Calculated properties

r2SCAN+rVV10 gives C₇H₅IO in P2₁2₁2₁ an absolute value of eQV_zz/h at the iodine nucleus of 1847 MHz and a maximum iodine nuclear quadrupole resonance (NQR) frequency of 552 MHz.
r²SCAN predicts that MnCr₂V in I4/mmm has an absolute value of eQV_zz/h at the manganese nucleus of 13.7 MHz and a maximum manganese nuclear quadrupole resonance (NQR) frequency of 4.11 MHz.
r²SCAN predicts that GaCaSrGe in Amm2 has an absolute value of eQV_zz/h at the calcium nucleus of 1.20 MHz, a maximum calcium nuclear quadrupole resonance (NQR) frequency of 0.257 MHz, an electric field gradient V_zz at Ga of -3.27 ×10²¹ V/m², a η of the EFG at Ga of 0.21, an absolute value of eQV_zz/h at the gallium nucleus of 13.5 MHz and a maximum gallium nuclear quadrupole resonance (NQR) frequency of 6.80 MHz.
r²SCAN gives Cu2AlBSe4 in I-4 an absolute value of eQV_zz/h at the boron nucleus of 0.018 MHz, a maximum boron nuclear quadrupole resonance (NQR) frequency of 0.009 MHz, an electric field gradient V_zz at Se of 20.5 ×10²¹ V/m² and a η of the EFG at Se of 0.63.
r2SCAN+rVV10 gives Bi₂CoHo₆ in P-62m an absolute value of eQV_zz/h at the bismuth nucleus of 55.8 MHz and a maximum bismuth nuclear quadrupole resonance (NQR) frequency of 9.30 MHz.
r2SCAN+rVV10 predicts that MgAcCsS₃ in P2₁/m has an absolute value of eQV_zz/h at the magnesium nucleus of 6.37 MHz, a maximum magnesium nuclear quadrupole resonance (NQR) frequency of 1.69 MHz, an electric field gradient V_zz at Ac of 23.8 ×10²¹ V/m² and a η of the EFG at Ac of 0.20.
r²SCAN gives SrZnIn2 in Cmcm an absolute value of eQV_zz/h at the zinc nucleus of 3.52 MHz, a maximum zinc nuclear quadrupole resonance (NQR) frequency of 0.997 MHz, an electric field gradient V_zz at In of 7.69 ×10²¹ V/m², a η of the EFG at In of 0.21, an absolute value of eQV_zz/h at the indium nucleus of 143 MHz and a maximum indium nuclear quadrupole resonance (NQR) frequency of 23.8 MHz.
r²SCAN predicts that AlZn₂Mg₅Ca₂ in P4/mbm has an absolute value of eQV_zz/h at the zinc nucleus of 10.1 MHz, a maximum zinc nuclear quadrupole resonance (NQR) frequency of 2.86 MHz, an electric field gradient V_zz at Al of -1.01 ×10²¹ V/m², a η of the EFG at Al of 0.00, an absolute value of eQV_zz/h at the aluminum nucleus of 3.59 MHz and a maximum aluminum nuclear quadrupole resonance (NQR) frequency of 1.08 MHz.
r²SCAN gives AlGa₂CuY in I-4m2 an absolute value of eQV_zz/h at the aluminum nucleus of 3.84 MHz and a maximum aluminum nuclear quadrupole resonance (NQR) frequency of 1.15 MHz.
r2SCAN+rVV10 gives CsNbBr6 in C2/c an absolute value of eQV_zz/h at the niobium nucleus of 3.78 MHz and a maximum niobium nuclear quadrupole resonance (NQR) frequency of 0.599 MHz.
r²SCAN gives BiCu₂Sc₂ in P4/mbm an absolute value of eQV_zz/h at the copper nucleus of 19.3 MHz, a maximum copper nuclear quadrupole resonance (NQR) frequency of 9.66 MHz, an electric field gradient V_zz at Bi of -30.5 ×10²¹ V/m², a η of the EFG at Bi of 0.00, an absolute value of eQV_zz/h at the bismuth nucleus of 311 MHz and a maximum bismuth nuclear quadrupole resonance (NQR) frequency of 51.9 MHz.
r2SCAN+rVV10 gives SnCdSbP in Cc an absolute value of eQV_zz/h at the antimony nucleus of 347 MHz, a maximum antimony nuclear quadrupole resonance (NQR) frequency of 97.8 MHz, an electric field gradient V_zz at P of -5.64 ×10²¹ V/m² and a η of the EFG at P of 0.89.
r²SCAN gives RuCoSi in P4/nmm an absolute value of eQV_zz/h at the ruthenium nucleus of 106 MHz, a maximum ruthenium nuclear quadrupole resonance (NQR) frequency of 31.8 MHz, an electric field gradient V_zz at Si of -1.68 ×10²¹ V/m² and a η of the EFG at Si of 0.00.
r²SCAN predicts that Ir₃AlBa₂O₁₂ in R-3m has an absolute value of eQV_zz/h at the aluminum nucleus of 0.295 MHz and a maximum aluminum nuclear quadrupole resonance (NQR) frequency of 0.087 MHz.
r²SCAN predicts that TaHfN₃ in Pnma has an absolute value of eQV_zz/h at the tantalum nucleus of 1677 MHz and a maximum tantalum nuclear quadrupole resonance (NQR) frequency of 321 MHz.
r²SCAN gives Hf2TiSe4 in C2/m an absolute value of eQV_zz/h at the titanium nucleus of 15.4 MHz and a maximum titanium nuclear quadrupole resonance (NQR) frequency of 3.10 MHz.
r²SCAN predicts that NiMoV in P4/nmm has an absolute value of eQV_zz/h at the molybdenum nucleus of 0.322 MHz, a maximum molybdenum nuclear quadrupole resonance (NQR) frequency of 0.097 MHz, an electric field gradient V_zz at Ni of -1.12 ×10²¹ V/m², a η of the EFG at Ni of 0.00, an absolute value of eQV_zz/h at the nickel nucleus of 4.37 MHz and a maximum nickel nuclear quadrupole resonance (NQR) frequency of 2.19 MHz.
r²SCAN predicts that LiNbO3-type ZnGeO₃ has an absolute value of eQV_zz/h at the germanium nucleus of 2.64 MHz, a maximum germanium nuclear quadrupole resonance (NQR) frequency of 0.440 MHz, an electric field gradient V_zz at O of 9.14 ×10²¹ V/m², a η of the EFG at O of 0.80, an absolute value of eQV_zz/h at the oxygen nucleus of 5.66 MHz and a maximum oxygen nuclear quadrupole resonance (NQR) frequency of 1.55 MHz.
r2SCAN+rVV10 gives BeLiCsCl₄ in P2₁/m an absolute value of eQV_zz/h at the lithium nucleus of 0.017 MHz, a maximum lithium nuclear quadrupole resonance (NQR) frequency of 0.010 MHz, an electric field gradient V_zz at Be of -0.13 ×10²¹ V/m², a η of the EFG at Be of 0.94, an absolute value of eQV_zz/h at the beryllium nucleus of 0.166 MHz and a maximum beryllium nuclear quadrupole resonance (NQR) frequency of 0.095 MHz.
r2SCAN+rVV10 predicts that SrRbSbS₄ in P2₁/m has an absolute value of eQV_zz/h at the strontium nucleus of 26.5 MHz, a maximum strontium nuclear quadrupole resonance (NQR) frequency of 4.12 MHz, an electric field gradient V_zz at Sb of -2.41 ×10²¹ V/m², a η of the EFG at Sb of 0.38, an absolute value of eQV_zz/h at the antimony nucleus of 31.7 MHz and a maximum antimony nuclear quadrupole resonance (NQR) frequency of 9.26 MHz.
r²SCAN predicts that CuCaBaSi₃ in Fmmm has an absolute value of eQV_zz/h at the calcium nucleus of 0.623 MHz, a maximum calcium nuclear quadrupole resonance (NQR) frequency of 0.133 MHz, an electric field gradient V_zz at Cu of 5.99 ×10²¹ V/m², a η of the EFG at Cu of 0.04, an absolute value of eQV_zz/h at the copper nucleus of 31.9 MHz and a maximum copper nuclear quadrupole resonance (NQR) frequency of 15.9 MHz.
r²SCAN predicts that Hf₂MnSrN₄ in Cmcm has an absolute value of eQV_zz/h at the manganese nucleus of 20.4 MHz, a maximum manganese nuclear quadrupole resonance (NQR) frequency of 5.59 MHz, an electric field gradient V_zz at Hf of 7.52 ×10²¹ V/m², a η of the EFG at Hf of 0.16, an absolute value of eQV_zz/h at the hafnium nucleus of 613 MHz and a maximum hafnium nuclear quadrupole resonance (NQR) frequency of 131 MHz.
r²SCAN predicts that KNaCu2Se2 in P-3m1 has an absolute value of eQV_zz/h at the sodium nucleus of 0.370 MHz, a maximum sodium nuclear quadrupole resonance (NQR) frequency of 0.185 MHz, an electric field gradient V_zz at Cu of 10.8 ×10²¹ V/m², a η of the EFG at Cu of 0.00, an absolute value of eQV_zz/h at the copper nucleus of 57.6 MHz and a maximum copper nuclear quadrupole resonance (NQR) frequency of 28.8 MHz.
r²SCAN predicts that FeMnZrP₂ in I-4m2 has an absolute value of eQV_zz/h at the manganese nucleus of 12.8 MHz, a maximum manganese nuclear quadrupole resonance (NQR) frequency of 3.85 MHz, an electric field gradient V_zz at Fe of 1.03 ×10²¹ V/m², a η of the EFG at Fe of 0.00, an electric field gradient V_zz at P of 4.73 ×10²¹ V/m² and a η of the EFG at P of 0.32.